We ran HSE on Cs2HgCdF6 [Fm-3m] and found that its theoretical least direct gap is 3.71 eV, its theoretical band gap with spin-orbit coupling is 3.64 eV and its theoretical least direct gap with spin-orbit coupling is 3.64 eV.
When K₃US₄ [P2/c] is calculated with r2SCAN+rVV10, the theoretical least direct gap is 1.28 eV and the theoretical band gap with spin-orbit coupling is 1.03 eV.